formula, space group, case, functional, remark, result
titanium carbosilicide (Ti3SiC2), "P6_3/mmc, hexagonal", "vacancy-mediated niobium diffusion, on Si's site, paired with a vacancy of Si", optB86b-vdW on r2SCAN geometries, the same calculation in r2SCAN missed its lab check; diffusion in real samples may be far faster, "activation energy of diffusion with equilibrium vacancies, referenced to bulk Si 3.34 eV"
individual Ni adatom on Cu(110) at +1.5% (tensile) in-plane biaxial strain, -, -, transition-state theory on RPBE with r2SCAN+rVV10's prefactor, "not checked against measurements; the adatom is metastable, as it's lower once it enters or rearranges the surface; the prefactor is assumed, and may be tenfold off", per-path rate constant for adatom exchange with a surface atom at 25 °C 1.2e+07 s⁻¹; per-path rate constant for adatom exchange with a surface atom at 100 °C 1.4e+08 s⁻¹; per-path rate constant for adatom exchange with a surface atom at 250 °C 2.4e+09 s⁻¹; per-path rate constant for adatom exchange with a surface atom at 400 °C 1.2e+10 s⁻¹
non-crystalline In-Ga oxide of metal composition In:Ga = 2:1, -, "O atom (bonded to 2 In and 1 Ga; to 2 In and 2 Ga without the defect; 3.40 Å from the defect) at interstitial H (charge -1; as a hydroxyl; nearest metals In at 2.8 Å, In at 2.9 Å, Ga at 2.9 Å, In at 3.0 Å and In at 3.1 Å)", HSE06 on r2SCAN geometries, "such values missed their lab check; a learned potential made the glass; metals trap two of the electrons, and in HSE06 such forms are almost never as stable as charge +1; includes a lasting rearrangement of the glass; the sign means little, as η is near 1", ¹⁷O quadrupole coupling C_Q (eQV_zz/h) -4.85 MHz
AlN(10-10) slab with each top Al terminated by a single NH2 and each top N by a single H, -, "Cl atom (bonded to B; accepting an H bond from N; one of 2 alike) of intact adsorbed BCl3, coverage 1.08 per nm²", HSE06 ΔSCF on r2SCAN+rVV10 geometries, not checked against measurements, Cl 2p3/2 XPS chemical shift referenced to the Cl atom bonded to B in the free BCl3 molecule -3.52 eV
α-cristobalite SiO2(101) with 4.9 single silanols per nm², -, "C atom (in C8H17FeN2; bonded to 2 N and C) of the adsorbed product of the step O-H* + Fe(iPr-amd)2 → O-Fe(iPr-amd)* + HiPr-amd (iPr-amd = N,N'-diisopropylacetamidinato), coverage 0.61 per nm²", r2SCAN ΔSCF on r2SCAN+rVV10 geometries, not checked against measurements; the product may have lower forms, "C 1s XPS shift due to initial-state effects, relative to C with 4 bonded H neighbors in CH4 vapor 3.33 eV"
Ru(0001) slab with H adatoms in threefold fcc sites at full monolayer coverage, -, "C atom (in C12H31MoN4, which has no bond to the surface; bonded to 3 H and N; C-N 1.45 Å) of reacted Mo(NtBu)2(NMe2)2 (turned into C12H31MoN4 (with H from the slab, with no bond to the surface)), coverage 0.63 per nm²", r2SCAN ΔSCF on r2SCAN+rVV10 geometries, not checked against measurements; other products may be lower, "initial-state part of the C 1s shift (relative to C bonded to 3 H and N in gaseous Mo(NtBu)2(NMe2)2, after adding the adsorbate-free surface's work function) 1.66 eV"
amorphous Ga-Zn oxide (Ga:Zn = 2:1), -, "O atom (bonded to 2 Ga and 1 Zn; 2.64 Å from the defect) at interstitial H (charge +1; as a hydroxyl; nearest metals Ga at 2.4 Å, Zn at 2.5 Å, Zn at 2.6 Å, Ga at 2.7 Å and Ga at 3.0 Å)", HSE06 on r2SCAN geometries, such values missed their lab check; a learned potential made the glass; includes a lasting rearrangement of the glass, ¹⁷O quadrupole coupling C_Q (eQV_zz/h) 5.86 MHz
bare monoclinic HfO2(-111), -, "one impact of a neutral 25 eV Kr atom, incident along the normal, on a line that passes 0.80 Å from O 1.2 Å below the top and 1.59 Å from Hf 1.2 Å below the top, slab at 0 K, depths below the host's highest atom, negative above it", r2SCAN molecular dynamics, "one trajectory, not a mean", distance between the projectile and the closest atom at time 1.3 fs 3.82 Å; distance between the projectile and the closest atom at time 9.8 fs 3.33 Å; distance between the projectile and the closest atom at time 18.4 fs 2.89 Å; distance between the projectile and the closest atom at time 27 fs 2.44 Å; distance between the projectile and the closest atom at time 35.7 fs 2.01 Å; distance between the projectile and the closest atom at time 47.2 fs 1.96 Å
TiN, Fm-3m, "free-standing 1.58 nm diameter [110] nanowire, 62 atoms per repeat, as Ti31N31", PBEsol on rescaled r2SCAN geometries, -, largest local magnetic moment on any atom 0.47 μB; min. on-site moment μ_min (negative if antiparallel to μ_max) -0.34 μB; net total of the atom-resolved magnetic moments (62-atom cell) 0.43 μB
otherwise H-covered (0001) surface of 4H-SiC, -, "reaction H(g) + Cl* → HCl(g) (abstraction by a radical) at a surface Si atom, a neighbouring Si bears H, 0.98 nm² cell", transition-state theory on ωB97M-V//r2SCAN+rVV10 with a CCSD(T) cluster correction, r2SCAN+rVV10 missed its lab check on barriers, "common logarithm of the barrier-crossing frequency per free site, in s⁻¹, from the gas at 1 Torr and 1100 °C 2.5; common logarithm of the barrier-crossing frequency per free site, in s⁻¹, from the gas at 1 Torr and 1350 °C 3.0; common logarithm of the barrier-crossing frequency per free site, in s⁻¹, from the gas at 1 Torr and 1600 °C 3.4"
β-Si3N4(10-10) with NH2 and NH coverages of 4.5 and 4.5 nm⁻², -, "etch step (*N)2SiF2 + HCl(g) → (*N)SiClF2 + *NH (HCl breaking the Si-N back bond; once the site has reacted with 1 HF), 1.32 nm² cell", r2SCAN+rVV10, this method missed its lab check on barriers; a higher saddle may lie on the way; the saddle covers only a later part of the step; the saddle covers only part of the step, Ea (reverse) 1.55 eV
non-crystalline In-Ga oxide of metal composition In:Ga = 1:1, -, "O atom (bonded to 2 In and 1 Ga; 2.31 Å from the defect) at interstitial H (charge -1; as a hydroxyl; nearest metals Ga at 2.6 Å, In at 2.7 Å, In at 2.9 Å, In at 2.9 Å and Ga at 2.9 Å)", r2SCAN, "not checked against measurements; a learned potential made the glass; metals trap two of the electrons, and in HSE06 such forms are almost never as stable as charge +1; without the cell's charged background, about 0.2 eV higher per unit of positive charge; with the core hole its sign may differ", "initial-state oxygen 1s core-electron binding energy minus its mean value in the film without defects -0.10 eV; O 1s binding energy shift without final-state effects, relative to the same atom in the absence of the defect -0.20 eV"